* CsKRb$_{2}$Te$_{2}$ (P$\bar{3}$m1): LDA hole eff. mass (directional harmonic avg.) 0.453 m_e
* SnS (P3m1): HSE06 (remark: doubtful: it includes the strain energy of another functional's geometry) formation enthalpy -0.32 eV atom⁻¹ [experiment: SnS (Pnma): formation enthalpy -23 kcal/mol]